{"formula": "HPC-bismuth(III) oxide", "xc": "r²SCAN", "r2SCAN high-frequency relative permittivity": 7.10}
{"formula": "GaPtSi", "sg": "R-3m, #166", "xc": "r²SCAN", "cell volume per atom [A^3/atom]": 16.6}
{"formula": "V2Si", "sg": "I4/mcm, #140", "xc": "r²SCAN", "cell volume per atom [A^3/atom]": 13.1}
{"formula": "Sr4CaSi2", "sg": "C2/m", "xc": "r²SCAN", "density [g/cm³]": 2.99, "cohesive energy [eV atom⁻¹]": 3.06, "density of states at the Fermi energy [per eV per atom]": 0.364}